ZrAgAl in P-62m
functional: DFT-r2SCAN
bulk modulus: 122 GPa

Ti2Fe2RhNiAl2 in P-4m2
functional: PET-OMat-S (machine-learned potential)
bulk modulus: 180 GPa

B1 hafnium(IV) carbide
functional: MACE-MPA-0 (machine-learned potential)
bulk modulus: 288 GPa
experiment: bulk modulus = 242 GPa (B1 NaCl, 298 K)

Sr2AuO2I in R-3m, on the lattice of Ba2AuO2I
functional: DFT-r2SCAN
bulk modulus: 23 GPa

Ni3P2 in P-4m2
functional: PET-OMat-S (machine-learned potential)
bulk modulus: 171 GPa

RbTlHg2Sb2 in P-3m1, on the lattice of CsTlHg2Sb2
functional: DFT-r2SCAN
bulk modulus: 22 GPa

V4CrRu in P4/mmm
functional: MACE-MPA-0 (machine-learned potential)
bulk modulus: 234 GPa

Ag2ZnBr2I2 in P1
functional: GFN1-xTB (tight binding)
bulk modulus: 14 GPa

IrBiTe in Pmn21
functional: DFT-PBEsol
bulk modulus: 117 GPa

LiScNiSi in F-43m
functional: DFT-PBEsol
bulk modulus: 120 GPa

Rb2Ga2As2O in C2/m
functional: DFT-PBEsol
bulk modulus: 32 GPa

ordered Mg0.5Cd0.5Co in P4/mmm
functional: MACE-MPA-0 (machine-learned potential)
remark: not the ground state
bulk modulus: 98 GPa

Ir2CuAl4 in R-3m
functional: SevenNet-0 (machine-learned potential)
bulk modulus: 174 GPa

Nb2Al in I4/mmm, on the lattice of Nb2In
functional: DFT-r2SCAN
bulk modulus: 95 GPa

Ge6SSe4Te in Cm
functional: PET-OMAD-S (machine-learned potential)
bulk modulus: 43 GPa

Y3PdNiCuGa3 in P-6
functional: SevenNet-0 (machine-learned potential)
remark: doubtful: it relaxed to a cell whose proportions differ from the given one's by over 8%
bulk modulus: 90 GPa

LuIn2BiTe4 in P2/m
functional: DFT-r2SCAN
bulk modulus: 32 GPa

Ga3AlAsBi3 in Pmm2, on the lattice of Ga3AlPBi3
functional: DFT-PBEsol
bulk modulus: 54 GPa

Ta5WCo4 in P4/mmm, on the lattice of Ta5WMo4
functional: DFT-PBEsol
bulk modulus: 139 GPa

Au2AlGaSSe3 in P1
functional: DFT-PBEsol
bulk modulus: 30 GPa

Hg2MgSeTe2 in P3m1
functional: vdW-DF3-opt2
bulk modulus: 39 GPa

IrPb2 in Fm-3m
functional: BEEF-vdW
bulk modulus: 74 GPa

CuScTe2 in P-4m2
functional: rev-vdW-DF2
bulk modulus: 19 GPa

Pd3Ga in Pm-3m
functional: DFT-r2SCAN
bulk modulus: 178 GPa

Hg4MgSe2Te3 in R3m
functional: MACE-MPA-0 (machine-learned potential)
bulk modulus: 36 GPa

Lu6Cu2ZnAg3 in I4mm
functional: DFT-PBEsol
bulk modulus: 84 GPa

dicobalt boride (Co2B) in P63/mmc
functional: DFT-PBEsol
bulk modulus: 260 GPa

B2Al2P3Sb in Cm
functional: DFT-HSE06
bulk modulus: 106 GPa

ordered Mg0.5Cd0.5Cl in C2/m
functional: rVV10
bulk modulus: 17 GPa

Cd3PCl3 in Pm
functional: DFT-r2SCAN
bulk modulus: 14 GPa

Mg3Hg3Se5Te in P3m1
functional: SG4
bulk modulus: 46 GPa

niobium(IV) oxide (NbO2) in Fm-3m
functional: DFT-PBEsol
bulk modulus: 286 GPa
experiment: NbO2 (tetragonal, I41/a): bulk modulus = 234.19 GPa (296 K, isothermal, Hill average from single-crystal constants, ultrasonic pulse)